{"compound": "TaN(100) (cubic, clean, distorted)", "system": "surface Ta atom (bonded to 5 N, and to O and C of the adsorbate; 0.6 Å below the adsorbate-free surface's top heavy atom; one of 2 alike) beside intact adsorbed W(CO)6, adsorbate coverage of 0.65 per nm²", "method": "r2SCAN ΔSCF on r2SCAN+rVV10 geometries", "remark": "its lab check passed, but had no case like this; the thin slab distorts; the surface is metastable, as it has a lower form; a lower magnetic state wasn't used; the slab is probably too thin, so it may be 0.4 eV off; its calibration, in a metal, may not carry over", "E_B(Ta 4f7/2) (E_F = 0, calibrated to one experimental line) [eV]": 24.13}
{"compound": "bare CoSi2(111), ending in a Si-Co-Si trilayer", "system": "ordered monolayer of the phosphonic acid C4H11O3P (R-PO(OH)2 → RPO3H* + ½ H2, R = butyl), 3.28 molecules per nm², 2 per cell", "method": "rev-vdW-DF2", "remark": "this kind of calculation missed its lab check; such changes were mostly too negative; a proton has passed between the heads, so the equation gives their average form; includes a rearrangement of the surface", "overlayer-induced change in work function ΔW [eV]": -2.56}
{"compound": "uncovered (110) face of tantalum", "system": "C atom (bonded to H and 2 C, and to 3 Ta of the surface; one of 2 alike) of intact adsorbed HfCp(NMe2)3, adsorbate coverage of 0.81 per nm²", "method": "PBEsol ΔSCF on r2SCAN+rVV10 geometries", "remark": "its lab check passed, but had no case like this; partly dissociated, with a bond stretched by over 18%", "E_B(C 1s) (E_F = 0, calibrated to one experimental line) [eV]": 284.88}
{"compound": "thermal ALD of Cu on Cu(111) from Cu(dmap)2, then chd", "system": "doses: 10 Pa for 2 s then 100 Pa for 10 s, with 5 s purges, chd: 1,3-cyclohexadiene, dmap: 1-dimethylamino-2-propoxide", "method": "a mean-field microkinetic model on RPBE//rev-vdW-DF2 (worse than guessing on published processes)", "remark": "this model missed its lab check; deposition by the precursor itself is probably false at low temperatures; the precursor already loosens a ligand as it lands; the model has no sink for the precursor's carbon, so any that stays limits growth; no growth of Cu; that may be false, as this functional puts deposition too far uphill", "net Cu GPC at 100 °C [atoms/nm²]": 0.00, "net Cu GPC at 200 °C [atoms/nm²]": 0.00, "net Cu GPC at 300 °C [atoms/nm²]": 0.00, "net Cu GPC at 400 °C [atoms/nm²]": 0.00}
{"compound": "the reactant complex of the gas-phase protolysis CuI + CH3CH(CH3)OH → Cu(CH3CH(CH3)O) + HI", "system": "singlet", "method": "ωB97M-V//ωB97X-D3(BJ)", "remark": "not checked against measurements", "H − H(separated reactants) at 298 K [kJ/mol]": -117.2}
{"compound": "the reaction Rh(acac)(CO)2* → Rh(CH3C(O)CHC(CH2)O)(CO)2* + H* on Rh(211) precovered with 7.3 CO per nm²", "system": "1.78 nm² cell, acac: acetylacetonate", "method": "RPBE//rev-vdW-DF2", "remark": "the barrier may be too high, as the path starts above the reactants' lowest state; the reactant is unbound in this method, so this means little", "transition-state energy relative to the adsorbed reactant [eV]": 0.87}
{"compound": "beta-Si3N4", "space_group": "P63/m", "system": "Ge on Si's site next to a vacancy of N, charge +3, on the N site with 3 Si at 1.73 Å, atom: Ge with 3 N at 1.75 to 1.76 Å, part of the defect", "method": "r²SCAN", "net Bader charge on Ge in the ground state [e]": 2.02}
{"compound": "wurtzite aluminium nitride", "space_group": "P6₃mc", "system": "defect pair of Zr substituting for Al and Y substituting for Al, charge -1, spin 1, about Cs symmetry, nucleus: Y with 5 N at 2.18 to 2.87 Å, part of the defect, 2.89 Å from the atom with the most spin", "method": "DD-PBE0 on HSE06 geometries", "remark": "hardly checked against measurements for such a metal; sensitive to the k-mesh; the orbital term is left out, and may be large; the isotropic part lacks core polarization", "isotropic part of the ⁸⁹Y hyperfine tensor [MHz]": -9.20, "anisotropic ⁸⁹Y hyperfine parameter b (A∥ = a + 2b) [MHz]": 2.48}